{"compound": "unsupported ultrathin film of rutile-phase SnO₂ (P42/mnm) consisting of 4 cation planes parallel to (100)", "system": "without adsorbed species", "method": "r²SCAN+rVV10", "remark": "not checked against measurements", "surface stress along the cell's 3.20 Å edge (positive if tensile) [N/m]": 4.71, "surface stress perpendicular to the cell's 3.20 Å edge (positive if tensile) [N/m]": -0.36, "magnitude of the shear surface stress along the cell's 3.20 Å edge [N/m]": 0.00}